First-principles data

- ZrPdIn5 (space group P4/mmm): DFT-PBEsol lowest optical phonon at the zone centre (negative if imaginary) 71.80 cm⁻¹, resistivity from phonons at 300 K (in the basal plane) 29.96 μΩ cm, resistivity from phonons at 300 K (along c) 61.29 μΩ cm, electron-phonon coupling constant λ 0.718, electrons' mean free path at 300 K 4.716 nm
- Ni3AgAu2In6 (space group R-3), +4.5% biaxial strain in the (0001) plane: DFT-PBEsol lowest optical phonon at the zone centre (negative if imaginary) 54.53 cm⁻¹
- hexagonal Sc₃CuGa₅ (space group P6̄2m): DFT-HSE06 lowest optical phonon at the zone centre (negative if imaginary) 102.2 cm⁻¹
- tetragonal ScZrTe (space group P4/nmm): DFT-PBEsol lowest optical phonon at the zone centre (negative if imaginary) 86.06 cm⁻¹, resistivity from phonons at 300 K (in the basal plane) 22.76 μΩ cm, resistivity from phonons at 300 K (along c) 88.03 μΩ cm, electron-phonon coupling constant λ 0.446, electrons' mean free path at 300 K 6.059 nm
- tetragonal MgZn₄SSe₄ (space group I4̄m2), using the CdZn₄SSe₄ cell parameters: DFT-PBEsol lowest optical phonon at the zone centre (negative if imaginary) 47.07 cm⁻¹
- AlAsS4 (space group I-4): r2SCAN+D4 lowest optical phonon at the zone centre (negative if imaginary) 103.1 cm⁻¹, mean electronic relative permittivity 5.193, long-wavelength refractive index (mean over directions) 2.279, birefringence (extraordinary less ordinary index) 0.057
- hexagonal LaAgSn (space group P6₃mc): DFT-r2SCAN lowest optical phonon at the zone centre (negative if imaginary) 63.89 cm⁻¹
- cubic Mg₃CdO₄ (space group P4̄3m): vdW-DF3-opt1 lowest optical phonon at the zone centre (negative if imaginary) 135.9 cm⁻¹
- tetragonal Ag₂Au₃Zn (space group P4/mmm): DFT-HSE06 lowest optical phonon at the zone centre (negative if imaginary) 43.02 cm⁻¹
- Rb2ZnSnTe4 (space group I-42m), on the lattice of Rb2ZnGeTe4: PET-OMAD-S (machine-learned potential) lowest optical phonon at the zone centre (negative if imaginary) 37.56 cm⁻¹
- tetragonal KAgC₂ (space group P4/mmm), -0.75% equibiaxial strain in (110): DFT-HSE06 lowest optical phonon at the zone centre (negative if imaginary) 66.76 cm⁻¹
- tetragonal MgAgZn₂ (space group I4̄m2): DFT-r2SCAN lowest optical phonon at the zone centre (negative if imaginary) 103.1 cm⁻¹